Simulation summary

When Rb2ZnBr4 (space group P21/m) is calculated with r2SCANh, the formation energy is -1.68 eV per atom. We ran DFT-r2SCAN on Sc6GeS5 (space group #12) and found that its formation energy is -1.94 eV per atom. When Hf13C8P3S3 (space group P3m1) is calculated with DFT-r2SCAN, the formation energy is -1.27 eV per atom. We ran DFT-r2SCAN on KIn4 (space group #139) and found that its formation energy is -0.25 eV per atom. We ran r2SCAN+rVV10 on beta-Ag2Te and found that its formation energy is -0.04 eV per atom. Measurements on it find a formation enthalpy of -36 kJ/mol (monoclinic, 298 K). We ran DFT-r2SCAN on K4Mg3BeTe4Cl4 (space group #1) and found that its formation energy is -1.53 eV per atom. When YCu8 (space group #71) is calculated with DFT-r2SCAN, the formation energy is -0.12 eV per atom. We ran r2SCAN+U+rVV10 on Mn(AsF6)2 (space group #148) and found that its formation energy is -2.43 eV per atom. We ran DFT-r2SCAN on RbTi10Nb5Tl2PbSn4 (space group #12) and found that its formation energy is -0.25 eV per atom. We ran DFT-r2SCAN on Mg7Sn8GeF48 (space group R-3) and found that its formation energy is -3.08 eV per atom. We ran DFT-r2SCAN on ScTaMn2Ni8 (space group #115) and found that its formation energy is -0.32 eV per atom. When LiGdAg15Al7B8O32 (space group #1) is calculated with DFT-r2SCAN, the formation energy is -1.91 eV per atom.